Relaxed structures from a DFT study of Mo on Si's site at the Frank partial of interstitial type in Si (Fd-3m)

They can include metastable forms and reference structures, such as a clean host or a free molecule. Learned potentials proposed many of the starting structures, and made any amorphous part.

The defect in the dipole's cell (MoSi623, charge +2, net moment 1.7 μB), relaxed in r2SCAN:
624
Lattice="20.0514 -20.3168 -0.0005 20.2121 20.3168 -0.0013 0 0 15.3992" pbc="T T T"
Si 25.36 -12.394 0.021
Si 18.657 -9.752 0.021
Si 14.129 -9.156 0.01
Si 20.907 -9.004 0.039
Si 14.143 -6.764 0.046
Si 30.053 6.5 0.03
Si 25.575 6.781 0.041
Si 18.801 9.022 0.037
Si 25.588 9.175 0.004
Si 21.049 9.771 0.017
Si 14.333 12.398 0.017
Si 16.607 12.976 -0.002
Si 25.376 -10.049 0.055
Si 27.662 -9.525 0.095
Si 27.659 -7.141 0.103
Si 20.934 -6.65 0.075
Si 29.925 -6.571 0.105
Si 23.217 -5.962 0.091
Si 16.379 -5.892 0.068
Si 29.951 -4.175 0.119
Si 23.267 -3.582 0.127
Si 16.391 -3.513 0.116
Si 25.565 -2.876 0.143
Si 11.802 -2.811 0.122
Si 18.672 -2.734 0.122
Si 21.053 2.751 0.121
Si 27.962 2.827 0.146
Si 23.335 3.531 0.111
Si 16.459 3.603 0.135
Si 23.34 5.911 0.064
Si 16.5 5.979 0.095
Si 9.777 6.556 0.128
Si 18.78 6.67 0.075
Si 12.044 7.136 0.113
Si 12.039 9.519 0.093
Si 14.324 10.053 0.054
Si 18.725 -0.363 0.185
Si 25.553 -0.446 0.25
Si 21.007 0.38 0.181
Si 14.171 2.894 0.164
Si 9.758 4.158 0.176
Si 27.865 0.284 0.306
Si 14.178 0.473 0.276
Si 11.914 -0.296 0.427
Mo 30.367 1.53 1.369
Si 8.287 -1.34 1.471
Si 5.998 -1.137 1.599
Si 32.978 1.295 1.631
Si 33.57 -0.965 1.669
Si 5.934 1.125 1.663
Si 3.821 1.956 1.743
Si 37.752 1.978 1.739
Si 22.064 18.349 1.735
Si 19.696 -19.144 1.757
Si 17.56 -15.996 1.844
Si 6.382 -4.771 1.841
Si 8.5 -3.635 1.841
Si 35.704 -1.851 1.756
Si 22.12 16.007 1.836
Si 19.915 19.164 1.755
Si 24.115 -16.062 1.875
Si 19.755 -15.199 1.861
Si 26.442 -13.253 1.945
Si 13.12 -13.125 1.89
Si 19.758 -12.867 1.903
Si 15.302 -12.193 1.901
Si 21.995 -12.137 1.922
Si 15.295 -9.844 1.934
Si 10.817 -9.568 1.899
Si 10.862 -7.187 1.892
Si 33.313 -4.734 1.892
Si 35.585 -4.18 1.867
Si 31.441 3.666 1.934
Si 6.361 4.737 1.902
Si 33.446 4.889 1.861
Si 28.85 7.198 1.907
Si 22.199 9.031 1.944
Si 28.902 9.588 1.894
Si 24.428 9.886 1.924
Si 17.701 12.158 1.917
Si 24.432 12.244 1.887
Si 19.936 12.887 1.897
Si 26.616 13.218 1.868
Si 13.25 13.255 1.943
Si 19.923 15.22 1.854
Si 28.741 -10.444 2.023
Si 22.022 -9.799 1.96
Si 24.301 -9.169 1.981
Si 17.521 -9 1.95
Si 30.999 -7.498 2.022
Si 24.331 -6.8 2.012
Si 17.533 -6.641 1.989
Si 26.619 -6.177 2.03
Si 12.985 -6.026 1.974
Si 19.796 -5.872 2.004
Si 12.972 -3.59 2.037
Si 19.829 -3.509 2.042
Si 15.235 -2.733 2.048
Si 24.491 2.752 2.043
Si 19.896 3.53 2.041
Si 26.753 3.61 2.038
Si 19.923 5.894 2.002
Si 26.728 6.046 1.972
Si 13.111 6.204 2.042
Si 22.186 6.669 1.984
Si 15.392 6.824 2.017
Si 8.697 7.492 2.038
Si 15.412 9.188 1.981
Si 17.686 9.821 1.958
Si 10.958 10.437 2.02
Si 26.682 -3.754 2.058
Si 28.985 -3.111 2.068
Si 22.121 -2.782 2.054
Si 22.159 -0.408 2.108
Si 17.581 0.423 2.117
Si 17.606 2.799 2.062
Si 10.793 3.153 2.135
Si 13.074 3.797 2.079
Si 15.311 -0.338 2.173
Si 24.438 0.357 2.161
Si 28.979 -0.619 2.273
Si 10.872 0.715 2.427
Si 8.814 -0.069 3.334
Si 31.032 0.303 3.351
Si 34.458 1.929 3.435
Si 5.018 -1.929 3.546
Si 32.479 -1.573 3.626
Si 2.86 -1.159 3.649
Si 36.657 1.195 3.611
Si 7.137 1.594 3.582
Si 20.723 -18.341 3.681
Si 36.796 -1.117 3.657
Si 2.813 1.156 3.667
Si 18.885 18.365 3.673
Si 20.828 -15.999 3.781
Si 23.047 -15.262 3.802
Si 16.489 -15.226 3.785
Si 16.441 -12.901 3.822
Si 23.08 -12.946 3.844
Si 18.653 -12.093 3.834
Si 11.963 -10.211 3.829
Si 9.71 -6.537 3.807
Si 5.176 -4.218 3.756
Si 9.727 -4.146 3.79
Si 32.249 -3.876 3.822
Si 7.442 3.878 3.823
Si 30.02 4.151 3.787
Si 34.543 4.216 3.79
Si 30.014 6.562 3.811
Si 32.137 7.743 3.815
Si 27.749 10.243 3.819
Si 21.05 12.112 3.824
Si 27.79 12.611 3.797
Si 23.263 12.919 3.808
Si 16.608 12.975 3.83
Si 23.219 15.241 3.766
Si 16.621 15.296 3.78
Si 18.843 16.021 3.771
Si 25.361 -12.391 3.87
Si 25.378 -10.045 3.904
Si 18.66 -9.75 3.872
Si 27.664 -9.519 3.943
Si 14.128 -9.15 3.861
Si 20.909 -9.003 3.889
Si 14.143 -6.76 3.897
Si 20.936 -6.651 3.924
Si 23.218 -5.963 3.94
Si 16.379 -5.89 3.917
Si 23.337 5.914 3.913
Si 16.501 5.978 3.944
Si 18.78 6.67 3.924
Si 25.571 6.787 3.893
Si 18.801 9.021 3.885
Si 25.587 9.18 3.853
Si 12.039 9.52 3.943
Si 21.05 9.771 3.865
Si 14.325 10.051 3.904
Si 14.335 12.396 3.865
Si 27.66 -7.133 3.954
Si 29.923 -6.553 3.956
Si 29.94 -4.148 3.991
Si 23.268 -3.587 3.972
Si 16.392 -3.511 3.965
Si 25.563 -2.886 3.992
Si 11.801 -2.811 3.971
Si 18.673 -2.733 3.97
Si 18.728 -0.362 4.031
Si 21.01 0.381 4.024
Si 21.052 2.752 3.969
Si 27.942 2.829 3.956
Si 14.171 2.893 4.013
Si 23.332 3.534 3.96
Si 16.459 3.603 3.984
Si 9.758 4.158 4.026
Si 9.777 6.556 3.978
Si 12.044 7.136 3.963
Si 25.604 -0.47 4.088
Si 14.177 0.473 4.125
Si 27.899 0.314 4.2
Si 11.912 -0.295 4.277
Si 8.284 -1.339 5.322
Si 5.995 -1.139 5.45
Si 31.433 1.421 5.425
Si 33.721 -1.088 5.527
Si 5.93 1.124 5.513
Si 33.713 1.181 5.468
Si 19.675 -19.141 5.586
Si 35.825 -1.94 5.59
Si 3.818 1.956 5.592
Si 37.724 1.984 5.554
Si 22.058 18.351 5.58
Si 19.905 19.164 5.595
Si 24.114 -16.062 5.724
Si 17.569 -15.993 5.702
Si 19.763 -15.202 5.715
Si 13.1 -13.178 5.734
Si 15.281 -12.211 5.748
Si 10.86 -7.184 5.744
Si 6.382 -4.77 5.691
Si 33.335 -4.732 5.747
Si 35.627 -4.242 5.719
Si 8.5 -3.634 5.691
Si 31.222 3.706 5.727
Si 33.336 4.819 5.704
Si 28.855 7.206 5.749
Si 28.9 9.592 5.742
Si 24.432 12.245 5.737
Si 19.938 12.885 5.744
Si 26.616 13.219 5.718
Si 19.924 15.218 5.699
Si 22.12 16.008 5.684
Si 26.442 -13.253 5.794
Si 19.759 -12.87 5.754
Si 21.993 -12.142 5.773
Si 15.286 -9.857 5.782
Si 22.016 -9.806 5.811
Si 10.815 -9.562 5.752
Si 24.292 -9.181 5.831
Si 17.515 -9.006 5.799
Si 17.53 -6.646 5.837
Si 12.984 -6.024 5.824
Si 6.361 4.737 5.751
Si 26.733 6.048 5.818
Si 22.185 6.67 5.834
Si 22.2 9.031 5.794
Si 15.414 9.187 5.83
Si 17.687 9.823 5.804
Si 24.428 9.887 5.775
Si 17.702 12.162 5.759
Si 13.254 13.256 5.788
Si 28.742 -10.442 5.872
Si 31.002 -7.492 5.87
Si 24.315 -6.817 5.863
Si 26.595 -6.203 5.884
Si 19.794 -5.874 5.852
Si 26.635 -3.796 5.915
Si 12.971 -3.589 5.886
Si 19.829 -3.511 5.889
Si 22.121 -2.782 5.9
Si 15.234 -2.732 5.897
Si 22.164 -0.406 5.945
Si 17.606 2.799 5.91
Si 24.494 2.75 5.885
Si 19.895 3.53 5.89
Si 26.754 3.612 5.874
Si 13.075 3.796 5.929
Si 19.923 5.894 5.851
Si 13.112 6.203 5.891
Si 15.394 6.823 5.867
Si 8.696 7.493 5.887
Si 10.958 10.442 5.868
Si 28.912 -3.152 5.954
Si 15.311 -0.338 6.021
Si 17.582 0.423 5.963
Si 24.445 0.354 5.985
Si 10.793 3.152 5.985
Si 28.845 -0.713 6.237
Si 10.868 0.714 6.279
Si 8.807 -0.069 7.187
Si 30.865 0.068 7.204
Si 5.014 -1.932 7.396
Si 32.54 -1.585 7.448
Si 7.126 1.593 7.436
Si 34.658 1.959 7.43
Si 20.704 -18.344 7.525
Si 2.855 -1.16 7.497
Si 36.822 -1.137 7.518
Si 2.799 1.155 7.512
Si 36.801 1.178 7.515
Si 18.909 18.354 7.533
Si 20.831 -16.003 7.633
Si 16.477 -15.215 7.627
Si 5.178 -4.223 7.608
Si 9.726 -4.144 7.642
Si 34.523 4.249 7.622
Si 27.79 12.613 7.648
Si 23.219 15.24 7.615
Si 16.642 15.271 7.646
Si 18.857 16.011 7.625
Si 23.048 -15.266 7.654
Si 23.079 -12.951 7.694
Si 16.44 -12.894 7.669
Si 25.359 -12.395 7.72
Si 18.652 -12.091 7.682
Si 11.964 -10.218 7.677
Si 18.657 -9.751 7.721
Si 14.125 -9.154 7.709
Si 20.905 -9.005 7.738
Si 14.142 -6.763 7.746
Si 9.71 -6.535 7.658
Si 32.253 -3.875 7.664
Si 7.44 3.877 7.673
Si 29.963 4.193 7.65
Si 29.996 6.577 7.674
Si 25.573 6.786 7.741
Si 32.131 7.736 7.659
Si 18.803 9.022 7.733
Si 25.587 9.179 7.703
Si 21.052 9.77 7.716
Si 27.748 10.245 7.671
Si 21.051 12.111 7.674
Si 14.337 12.395 7.714
Si 23.265 12.917 7.659
Si 16.616 12.956 7.687
Si 25.375 -10.051 7.754
Si 27.661 -9.525 7.794
Si 27.657 -7.142 7.805
Si 20.929 -6.655 7.774
Si 29.923 -6.564 7.809
Si 23.208 -5.97 7.79
Si 16.377 -5.892 7.766
Si 29.941 -4.166 7.844
Si 23.252 -3.594 7.825
Si 16.391 -3.513 7.814
Si 25.538 -2.888 7.846
Si 11.801 -2.811 7.822
Si 18.672 -2.734 7.818
Si 21.052 2.752 7.817
Si 27.909 2.83 7.811
Si 23.332 3.531 7.805
Si 16.462 3.602 7.834
Si 23.34 5.912 7.761
Si 16.503 5.978 7.795
Si 9.776 6.555 7.827
Si 18.782 6.67 7.774
Si 12.043 7.135 7.811
Si 12.04 9.518 7.789
Si 14.325 10.05 7.752
Si 18.728 -0.363 7.876
Si 21.01 0.38 7.866
Si 14.172 2.893 7.863
Si 9.756 4.156 7.875
Si 25.533 -0.465 7.952
Si 14.179 0.473 7.974
Si 11.913 -0.296 8.126
Si 27.788 0.307 8.077
Si 8.276 -1.341 9.173
Si 31.371 1.359 9.172
Si 5.986 -1.138 9.302
Si 33.655 1.156 9.318
Si 35.834 -1.946 9.447
Si 33.729 -1.107 9.378
Si 5.912 1.124 9.365
Si 3.793 1.951 9.449
Si 22.067 18.348 9.436
Si 19.72 -19.145 9.469
Si 17.564 -15.989 9.545
Si 6.383 -4.777 9.547
Si 8.497 -3.636 9.543
Si 37.787 1.986 9.459
Si 31.202 3.657 9.532
Si 33.314 4.797 9.548
Si 22.127 16.006 9.536
Si 19.918 19.16 9.456
Si 24.113 -16.068 9.576
Si 19.758 -15.201 9.561
Si 26.439 -13.256 9.644
Si 13.091 -13.194 9.577
Si 19.757 -12.87 9.603
Si 15.272 -12.22 9.595
Si 21.991 -12.144 9.622
Si 15.28 -9.864 9.631
Si 10.815 -9.566 9.599
Si 17.509 -9.012 9.649
Si 10.861 -7.187 9.593
Si 33.331 -4.738 9.589
Si 35.625 -4.248 9.566
Si 6.359 4.733 9.601
Si 28.842 7.221 9.605
Si 22.202 9.03 9.646
Si 28.895 9.598 9.6
Si 24.433 9.882 9.63
Si 17.707 12.152 9.616
Si 24.434 12.241 9.591
Si 19.941 12.882 9.596
Si 26.621 13.208 9.577
Si 13.254 13.251 9.637
Si 19.933 15.213 9.554
Si 28.741 -10.448 9.722
Si 22.013 -9.809 9.66
Si 24.288 -9.186 9.681
Si 31.003 -7.506 9.717
Si 24.309 -6.823 9.711
Si 17.525 -6.65 9.687
Si 26.589 -6.21 9.731
Si 12.984 -6.026 9.674
Si 19.787 -5.879 9.702
Si 12.973 -3.59 9.736
Si 19.819 -3.515 9.74
Si 15.236 -2.733 9.747
Si 24.48 2.747 9.74
Si 19.901 3.531 9.743
Si 26.737 3.607 9.726
Si 19.927 5.896 9.704
Si 26.729 6.045 9.671
Si 13.111 6.202 9.74
Si 22.192 6.668 9.687
Si 15.393 6.821 9.715
Si 8.694 7.488 9.737
Si 15.414 9.185 9.678
Si 17.689 9.816 9.657
Si 10.959 10.432 9.717
Si 26.624 -3.805 9.758
Si 28.902 -3.168 9.796
Si 22.107 -2.787 9.752
Si 22.131 -0.411 9.804
Si 17.586 0.423 9.813
Si 24.394 0.35 9.846
Si 17.609 2.799 9.762
Si 10.793 3.151 9.834
Si 13.074 3.796 9.778
Si 15.314 -0.338 9.87
Si 28.817 -0.732 10.058
Si 10.87 0.714 10.126
Si 8.81 -0.068 11.032
Si 30.84 0.067 11.013
Si 5.01 -1.928 11.251
Si 32.518 -1.588 11.287
Si 7.13 1.593 11.277
Si 34.6 1.942 11.283
Si 20.699 -18.346 11.418
Si 2.85 -1.159 11.359
Si 36.824 -1.139 11.373
Si 2.795 1.155 11.387
Si 36.758 1.175 11.37
Si 18.909 18.354 11.389
Si 20.825 -16.003 11.483
Si 23.045 -15.267 11.503
Si 16.471 -15.222 11.473
Si 23.076 -12.952 11.544
Si 16.434 -12.9 11.515
Si 18.647 -12.096 11.531
Si 11.964 -10.223 11.524
Si 9.711 -6.54 11.51
Si 5.175 -4.219 11.459
Si 9.727 -4.148 11.491
Si 32.25 -3.881 11.507
Si 7.44 3.877 11.523
Si 29.974 4.165 11.47
Si 34.516 4.238 11.46
Si 30.006 6.554 11.509
Si 32.131 7.729 11.503
Si 27.76 10.224 11.542
Si 21.049 12.112 11.528
Si 27.796 12.598 11.512
Si 23.263 12.919 11.511
Si 16.616 12.955 11.538
Si 23.217 15.242 11.471
Si 16.642 15.269 11.493
Si 18.857 16.011 11.473
Si 25.357 -12.398 11.57
Si 25.372 -10.054 11.603
Si 18.653 -9.755 11.57
Si 27.659 -9.53 11.642
Si 14.124 -9.156 11.559
Si 20.902 -9.009 11.588
Si 14.141 -6.765 11.596
Si 20.925 -6.658 11.623
Si 23.204 -5.975 11.639
Si 16.377 -5.893 11.617
Si 27.919 2.804 11.645
Si 23.345 5.912 11.619
Si 16.502 5.979 11.645
Si 18.781 6.671 11.626
Si 25.584 6.776 11.602
Si 18.801 9.023 11.588
Si 25.593 9.171 11.562
Si 12.04 9.516 11.64
Si 21.051 9.77 11.567
Si 14.326 10.046 11.601
Si 14.338 12.389 11.561
Si 27.653 -7.148 11.652
Si 29.922 -6.58 11.652
Si 29.938 -4.189 11.678
Si 23.245 -3.6 11.673
Si 16.39 -3.513 11.665
Si 25.529 -2.899 11.691
Si 11.802 -2.812 11.671
Si 18.671 -2.735 11.672
Si 18.723 -0.363 11.733
Si 21.001 0.38 11.728
Si 21.056 2.752 11.675
Si 14.172 2.893 11.713
Si 23.339 3.533 11.665
Si 16.461 3.603 11.684
Si 9.757 4.155 11.725
Si 9.776 6.554 11.677
Si 12.043 7.133 11.662
Si 25.514 -0.477 11.79
Si 14.18 0.473 11.824
Si 27.768 0.277 11.9
Si 11.915 -0.296 11.975
Si 8.285 -1.339 13.02
Si 31.309 1.318 13.013
Si 5.997 -1.138 13.149
Si 33.71 -1.108 13.219
Si 5.935 1.125 13.214
Si 33.602 1.157 13.193
Si 19.649 -19.142 13.342
Si 35.818 -1.942 13.295
Si 3.823 1.955 13.297
Si 37.688 1.978 13.347
Si 31.217 3.629 13.349
Si 22.051 18.353 13.295
Si 19.896 19.163 13.321
Si 24.114 -16.062 13.425
Si 17.556 -15.996 13.392
Si 19.753 -15.207 13.411
Si 13.09 -13.199 13.423
Si 15.272 -12.222 13.444
Si 10.862 -7.192 13.444
Si 6.382 -4.769 13.393
Si 33.335 -4.747 13.428
Si 35.625 -4.246 13.411
Si 8.5 -3.634 13.391
Si 33.319 4.792 13.391
Si 24.432 12.244 13.439
Si 19.936 12.886 13.449
Si 26.615 13.22 13.421
Si 19.922 15.218 13.409
Si 22.117 16.01 13.389
Si 26.441 -13.253 13.495
Si 19.751 -12.874 13.452
Si 21.987 -12.148 13.472
Si 15.282 -9.865 13.48
Si 22.009 -9.813 13.51
Si 10.819 -9.575 13.45
Si 24.285 -9.191 13.531
Si 17.51 -9.011 13.499
Si 17.527 -6.65 13.538
Si 12.984 -6.028 13.524
Si 6.36 4.736 13.451
Si 26.75 6.025 13.533
Si 22.187 6.668 13.536
Si 28.89 7.145 13.482
Si 22.199 9.031 13.496
Si 15.412 9.188 13.531
Si 28.918 9.552 13.472
Si 17.686 9.824 13.511
Si 24.428 9.885 13.477
Si 17.699 12.164 13.474
Si 13.256 13.245 13.482
Si 28.741 -10.445 13.572
Si 31.003 -7.504 13.567
Si 24.303 -6.83 13.56
Si 26.581 -6.222 13.58
Si 19.791 -5.877 13.553
Si 26.613 -3.822 13.602
Si 12.972 -3.591 13.586
Si 19.824 -3.514 13.593
Si 28.887 -3.21 13.619
Si 22.115 -2.786 13.605
Si 15.234 -2.733 13.597
Si 24.502 2.745 13.599
Si 17.606 2.799 13.612
Si 19.896 3.53 13.593
Si 26.78 3.585 13.574
Si 13.075 3.796 13.629
Si 19.924 5.894 13.553
Si 13.111 6.203 13.591
Si 15.393 6.824 13.566
Si 8.696 7.491 13.587
Si 10.959 10.433 13.568
Si 22.142 -0.41 13.66
Si 15.311 -0.338 13.723
Si 17.581 0.423 13.667
Si 24.413 0.354 13.698
Si 10.793 3.152 13.684
Si 28.828 -0.793 13.823
Si 10.874 0.714 13.976
Si 8.816 -0.07 14.883
Si 30.792 -0.006 14.874
Si 5.018 -1.928 15.096
Si 32.495 -1.611 15.12
Si 7.14 1.594 15.131
Si 20.721 -18.342 15.24
Si 2.861 -1.158 15.202
Si 36.775 -1.128 15.237
Si 2.812 1.156 15.219
Si 34.403 1.915 15.237
Si 20.827 -16 15.332
Si 16.475 -15.229 15.321
Si 5.176 -4.218 15.307
Si 9.727 -4.146 15.34
Si 32.262 -3.897 15.346
Si 36.618 1.181 15.268
Si 34.52 4.222 15.3
Si 27.791 12.609 15.348
Si 23.218 15.242 15.317
Si 18.841 16.02 15.328
Si 18.872 18.364 15.251
Si 23.046 -15.263 15.353
Si 16.432 -12.903 15.365
Si 23.078 -12.948 15.394
Si 18.647 -12.096 15.381
Si 11.966 -10.222 15.377
Si 9.711 -6.538 15.356
Si 7.442 3.879 15.373
Si 30.089 4.037 15.367
Si 32.148 7.726 15.36
Si 27.75 10.24 15.372
Si 21.049 12.113 15.376
Si 23.262 12.919 15.358
Si 16.619 15.298 15.36
